trigonal Ag$_{2}$BaSe$_{2}$ (space group P$\bar{3}$m1); r2SCAN+rVV10; calculated energy band gap 1.1 eV